Mg3PdGe4O12 (P1), (010) facet
functional: r2SCAN
specific surface energy: 1.39 J m⁻²